Ti2V3Ga3 [P63/mcm] / DFT-PBE / atomic volume 15.2 Å³/atom